Computed values

| Formula | Symmetry | Theory | Average electron effective mass [mₑ] |
|---|---|---|---|
| AgZn2GaO4 (silver zinc gallium oxide) | I-42m, tetragonal | DFT-r2SCAN | 0.20 |
| ordered Mg0.75Cd0.25Po | P-43m, cubic | r2SCAN+rVV10 | 0.10 |
| CsTlWCl6 | P312 | r2SCAN+U+rVV10 | 12.00 |
| Ag3ReBr2F6 | C2/m, monoclinic | DFT-r2SCAN | 12.00 |
| RaEu2NiO5 (radium europium nickel oxide) | Immm, orthorhombic | r2SCAN+U | 14.00 |
| Na2Cr2TaSe6 (sodium chromium tantalum selenide) | C2/m, monoclinic | DFT-r2SCAN | 1.70 |
| Li2MgMnF6 (lithium magnesium manganese fluoride) | R3, rhombohedral | r2SCAN+U | 0.61 |
| MnBPO4(OH)2 | P3_121, trigonal | r2SCAN+U | 0.56 |
| Na2MnGeF6 | R3 | r2SCAN+U | 0.93 |
| Lu2Ti2O5Se2 | I4/mmm, tetragonal | DFT-r2SCAN | 0.92 |
| C32H28N4NiO8 | P-1, triclinic | r2SCAN+rVV10 | 3.10 |
| Y2AgP2O | C2/m | DFT-r2SCAN | 0.31 |
| Pb2CrF7 (lead chromium fluoride) | P2_1/c, monoclinic | r2SCAN+U | 3.60 |
| NaCrZr2F11 | C2/m | r2SCAN+U | 35.00 |
| KBa4Sb3O | I4/mcm, tetragonal | r2SCAN+rVV10 | 0.84 |
| C17H11BCl2F2N2O2 | P-1, triclinic | r2SCAN+rVV10 | 8.90 |
| GaMoO3 (gallium molybdenum oxide) | C2/c, monoclinic | r2SCAN+U | 0.44 |
| YCuS2 | P2/m | DFT-r2SCAN | 0.51 |
| hexagonal FeScO3 | - | r2SCAN+U | 6.60 |
| Sb2XeF14 | P-1, triclinic | r2SCAN+rVV10 | 13.00 |
| BaSnAs2 (barium tin arsenide) | I-42d, tetragonal | r2SCAN+rVV10 | 0.45 |
| Y6TeO12 | R-3, rhombohedral | DFT-r2SCAN | 0.94 |
| C6H5AgN2O2S | P2_1/c, monoclinic | r2SCAN+rVV10 | 13.00 |
| Li4Sm3YSe8 | R-3m | DFT-r2SCAN | 0.51 |